Simulation summary

We ran RPBE on the Si self-interstitial in dinickel silicide (Ni2Si) (space group Pnma, no. 62) (remark: the same calculation in r2SCAN missed its lab check on diffusion in compounds; its lowest form is Si on Ni's site plus Ni interstitial) and found that its saddle-point energy relative to the unreconstructed defect, along a is 0.37 eV.